First-principles data

At the r2SCAN+rVV10 level, NaBaP (P$\bar{6}$2m) shows a density of 3.77 g/cm³, an energy above competing phases of -75 meV/atom and a cohesive energy of 3.29 eV/atom.
According to GGA-PBE, ThMgSb (I4/mmm) has a magnetic moment of 0.00 μB per atom.
At the HSE level, a 3-fold coordinated fluorine atom in a 3 nm HfO$_2$ dielectric (1.6 nm SiO$_2$ underlayer, −0.2 V dipole) shows a binding energy of 0.000 eV.
At the r²SCAN level, SnMo6S8 (R-3) shows a mean surface energy of the equilibrium shape of 0.43 J/m², a share of the equilibrium shape on its main form of face of 66 %, a flatness of the equilibrium shape of 1.01, an elongation of the equilibrium shape of 1, a sphericity of the equilibrium shape of 0.90 and a formation energy of a 5 nm particle of -0.685 eV per atom.
According to the learned potential PET-MAD (on structures that it relaxed and DFT didn't), Na2CaCl4 (Imma) (ion: Na, by: vacancy) has a migration barrier for Na by vacancies, by a learned potential of 0.30 eV and a migration barrier for Na by vacancies in all three directions, by a learned potential of 0.48 eV.
According to r2SCAN+rVV10, PdSn3 (Cmce) has a formation energy of -0.25 eV per atom.
At the r²SCAN level, a (101)-oriented Nb$_3$Ru$_2$CuSn$_3$ surface (Imm2) (remark: may be polar) shows a surface energy of 1.84 J/m².
At the r²SCAN level, LaPt (Cmcm) shows a density of 10.97 g/cm³, an energy above competing phases of -76 meV/atom, a cohesive energy of 6.08 eV/atom and a states at Fermi level of 0.73 per eV per atom.
At the r²SCAN level, caesium lithium tungstate (I$\bar{4}$) shows a volume of 20.6 Å³ per atom.
According to HSE, La$_3$AsS$_3$ (R3c) has a calculated least direct gap of 1.43 eV.
According to r²SCAN, Ru2AlGe2 (P4/mmm) has a formation energy of -0.44 eV per atom.
At the r2SCAN+rVV10 level, wurtzite aluminium phosphide (P6$_3$mc) shows a density of 2.35 g/cm³ and a cohesive energy of 4.37 eV/atom. Measurements on AlP (F-43m) find a density of 2.38 g/cm³ (298 K) and a cohesive energy of 4.26 eV per atom (bulk 3D crystal).
According to r2SCAN+rVV10, a (211)-oriented cubic aluminium fluoride surface (differently terminated) (remark: may be polar) has a surface energy of 2.83 J/m².
At the PBE hop and exchange barriers with kinetic Monte Carlo level, Ag on Pd(100), at 285 K and 0.5 ML/s shows an atoms swapped into the seed of 0.0 %.
At the r²SCAN level, TlPbLaF$_6$ (P$\bar{6}$) shows a formation energy of -3.26 eV per atom.
At the r²SCAN level, interstitial O in Na5GdO4 (Pmmn) shows a binding energy of one added O atom of 0.25 eV, a volume that one added O atom takes up of 8.2 Å³ and a change of the cell's net moment with one O atom added of 0.00 μB.